Simulation summary

1. Te$_{2}$AsPI$_{2}$ [Pm]: RPA@r²SCAN energy of mixing from TeAsI and TePI in the P3m1 structure -10.49 meV/atom